Simulation summary

compound; space group; method; remark; heat of formation [eV/atom]
CdZn2Te3; P63mc, No. 186; DFT-PBE; -; -0.56
GdV2Ge2; I4/mmm, No. 139; PET-OMat-S (machine-learned potential); -; -0.53
MgAl2; Cmmm, No. 65; PET-OMat-S (machine-learned potential); -; 0.01
ThIr5; P6/mmm, No. 191; DFT (LDA); doubtful: it includes the strain energy of another functional's geometry; -0.37
HfNiGeSi; Pm, No. 6; DFT-PBE; -; -0.35
LiPdGaH6; P-31c, No. 163; PET-MAD-S 1.6 (machine-learned potential); -; 0.06
GeMoCSn; Pmm2, No. 25; DFT (LDA); doubtful: it includes the strain energy of another functional's geometry; 0.68
Mn2PCl; Cm, No. 8; r2SCAN+rVV10; doubtful: it includes the strain energy of another functional's geometry; -0.28
SiIn; F-43m; DFT (LDA); doubtful; 0.48
In6AlP4As3; R3m, No. 160; DFT-r2SCAN; doubtful: it includes the strain energy of another functional's geometry; -0.40
Ti2RuCu; P4mm, No. 99; LAK; doubtful: it includes the strain energy of another functional's geometry; -0.17
BAlAsBi; R3m, No. 160; MS2; doubtful: it includes the strain energy of another functional's geometry; 0.13
SrBaZr2O6; Pmm2, No. 25; SCAN; doubtful: it includes the strain energy of another functional's geometry; -3.65
AuAsO2; R-3m, No. 166; DFT (LDA); -; -0.63
WSeTe; P-3m1, No. 164; PET-OMat-S (machine-learned potential); doubtful: it includes the strain energy of another functional's geometry; -0.25
Ti2CrN3; C2/c, No. 15; PW91; doubtful: it includes the strain energy of another functional's geometry; -1.32
In4PbI6; Pbam, No. 55; MACE-MPA-0 (machine-learned potential); -; -0.66
TiMo2WS8; P3m1, No. 156; DFT-PBEsol; doubtful: it includes the strain energy of another functional's geometry; -1.05
ordered In0.625Ga0.375P; C2, No. 5; SevenNet-l3i5 (machine-learned potential); -; -0.07
ordered Ti0.4Zr0.6N; R-3m, No. 166; r2SCAN+rVV10+SOC; doubtful: it includes the strain energy of another functional's geometry; -1.98
Hf3Mo2N5; R-3m, No. 166; DFT-PBEsol; -; -1.32
CuInCr2Se6; R3; SevenNet-0 (machine-learned potential); doubtful: it relaxed to a cell whose proportions differ from the given one's by over 8%; -0.41
TiMoN2; P3m1, No. 156; DFT-r2SCAN; -; -0.95
KSnPBr2; P-6m2; DFT-PBE; -; -0.70